| Crystal | Case | Functional | Remark | Result |
|---|---|---|---|---|
| gaseous SiF3(NEt2) | name: (diethylamino)trifluorosilane | PBE0-D3(BJ)//ωB97X-D3(BJ) | not checked against measurements | VIE 9.07 eV; adiabatic ionization energy 8.52 eV |
| gaseous Rh(MeCp) | name: (methylcyclopentadienyl)rhodium | r2SCAN-D4//ωB97X-D3(BJ) | not checked against measurements | VIE 6.38 eV; adiabatic ionization energy 6.19 eV; vertical electron affinity 0.76 eV; adiabatic electron affinity 0.77 eV; VDE (anion) 0.83 eV |
| gaseous GaMe2(OEt) | name: ethoxodimethylgallium | PBE0-D3(BJ)//ωB97X-D3(BJ) | not checked against measurements | VIE 9.29 eV; adiabatic ionization energy 8.48 eV |
| gaseous ZrF3(NMe2) | name: (dimethylamido)trifluorozirconium | B2GP-PLYP-D3(BJ)//ωB97X-D3(BJ) | not checked against measurements | VIE 9.17 eV; adiabatic ionization energy 8.52 eV; adiabatic electron affinity 0.19 eV; VDE (anion) 1.42 eV |
| gaseous VOF | name: fluorooxovanadium | B2GP-PLYP-D3(BJ)//ωB97X-D3(BJ) | not checked against measurements; spin-contaminated | VIE 9.64 eV |
| gaseous TaF2(NH2) | name: amidodifluorotantalum | CCSD(T)//ωB97X-D3(BJ) | not checked against measurements | VIE 7.24 eV; adiabatic ionization energy 7.19 eV; adiabatic electron affinity 0.65 eV; VDE (anion) 0.98 eV |
| gaseous TaOCl2 | name: dichlorooxotantalum | ωB97M-V//ωB97X-D3(BJ) | not checked against measurements | VIE 9.17 eV; adiabatic ionization energy 8.73 eV; vertical electron affinity 1.90 eV; adiabatic electron affinity 1.95 eV; VDE (anion) 2.05 eV |
| gaseous GeEt3 | name: triethylgermanium | PBE0-D3(BJ)//ωB97X-D3(BJ) | not checked against measurements | VIE 6.99 eV; adiabatic ionization energy 6.02 eV; vertical electron affinity 0.50 eV; adiabatic electron affinity 1.19 eV; VDE (anion) 1.69 eV |
| gaseous Hf(CF3)(OMe)3 | name: trimethoxo(trifluoromethyl)hafnium | PBE0-D3(BJ)//ωB97X-D3(BJ) | not checked against measurements | VIE 9.68 eV; adiabatic ionization potential with rearrangement of the cation 8.75 eV |
| gaseous AlOF | name: fluorooxoaluminium | CCSD(T)//ωB97X-D3(BJ) | not checked against measurements | VIE 10.62 eV; adiabatic ionization energy 10.35 eV; vertical electron affinity 1.04 eV; adiabatic electron affinity 1.57 eV; VDE (anion) 2.18 eV |
| gaseous AlCl2(NSi2H6) | name: dichloro(disilylamido)aluminium | CCSD(T)//ωB97X-D3(BJ) | - | VIE 10.27 eV |
| gaseous ScCl3(CO) | name: carbonyltrichloroscandium | B2GP-PLYP-D3(BJ)//ωB97X-D3(BJ) | not checked against measurements | VIE 11.19 eV; adiabatic ionization energy 10.60 eV; vertical electron affinity 0.99 eV; adiabatic electron affinity 1.85 eV; VDE (anion) 2.48 eV |
| gaseous Mg(CF3)2 | name: bis(trifluoromethyl)magnesium | PBE0-D3(BJ)//ωB97X-D3(BJ) | not checked against measurements | VIE 10.21 eV; adiabatic ionization potential with rearrangement of the cation 9.24 eV; vertical electron affinity 0.46 eV; adiabatic electron affinity 1.43 eV; VDE (anion) 2.18 eV |
| gaseous SiF(NH3) | name: amminefluorosilicon | PBE0-D3(BJ)//ωB97X-D3(BJ) | not checked against measurements | VIE 6.20 eV; adiabatic ionization energy 6.08 eV; EA (adiabatic, anion made up of loosely associated fragments) 0.32 eV; VDE of the anion (dissociated into weakly bound fragments) 1.30 eV |
| gaseous BCl3(py) | name: trichloro(pyridine)boron | r2SCAN-D4//ωB97X-D3(BJ) | not checked against measurements | VIE 9.37 eV; adiabatic ionization energy 9.19 eV; vertical electron affinity 1.01 eV; adiabatic electron affinity 1.46 eV; VDE (anion) 1.66 eV |
| gaseous OsCl4 | name: osmium tetrachloride | PBE0-D3(BJ)//ωB97X-D3(BJ) | not checked against measurements; a ground state's spin is unsure | VIE 9.79 eV; adiabatic ionization energy 8.94 eV; vertical electron affinity 3.50 eV; adiabatic electron affinity 3.89 eV |
| gaseous Ir(OMe)2 | name: dimethoxoiridium | PBE0-D3(BJ)//ωB97X-D3(BJ) | not checked against measurements; a ground state's spin is unsure | VIE 8.00 eV; adiabatic ionization energy 7.36 eV; vertical electron affinity 1.10 eV; adiabatic electron affinity 1.66 eV |
| gaseous GaCl(NH2)2 | name: diamidochlorogallium | B2GP-PLYP-D3(BJ)//ωB97X-D3(BJ) | - | VIE 9.59 eV |
| gaseous Ni(CO)2(PMe3) | name: dicarbonyl(trimethylphosphine)nickel | PBE0-D3(BJ)//ωB97X-D3(BJ) | not checked against measurements; the double hybrid and the other functionals disagree | VIE 7.15 eV; adiabatic ionization energy 6.56 eV; vertical electron affinity 0.28 eV; adiabatic electron affinity 0.47 eV; VDE (anion) 0.59 eV |
| gaseous ZrF4(PMe3) | name: tetrafluoro(trimethylphosphine)zirconium | PBE0-D3(BJ)//ωB97X-D3(BJ) | not checked against measurements | VIE 9.64 eV; adiabatic ionization energy 8.28 eV |
| gaseous GeMe3(vinyl) | name: trimethyl(vinyl)germane | CCSD(T)//ωB97X-D3(BJ) | not checked against measurements | VIE 9.76 eV; adiabatic ionization energy 9.12 eV |
| gaseous benzotriazole | - | B2GP-PLYP-D3(BJ)//ωB97X-D3(BJ) | - | VIE 9.10 eV; adiabatic ionization energy 8.90 eV |
| gaseous S(OH) | name: hydroxosulfur | r2SCAN-D4//ωB97X-D3(BJ) | not checked against measurements | VIE 9.49 eV; adiabatic ionization energy 9.31 eV; vertical electron affinity 1.21 eV; adiabatic electron affinity 1.47 eV; VDE (anion) 1.63 eV |
| gaseous CuCp(PF3) | name: (cyclopentadienyl)(trifluorophosphine)copper | r2SCAN-D4//ωB97X-D3(BJ) | not checked against measurements | VIE 8.05 eV; adiabatic ionization energy 7.84 eV; adiabatic electron affinity 0.29 eV; VDE (anion) 2.80 eV |